Simulation summary

1. Ru2Ni (P-62m): PBE volume 12.9 Å³ per atom